DFT results

[r²SCAN-D4//ωB97X-D3(BJ)] gaseous C2HF, name: fluoroacetylene (remark: this method's mean absolute error is over its lab check's limit): vertical ionization energy = 11.10 eV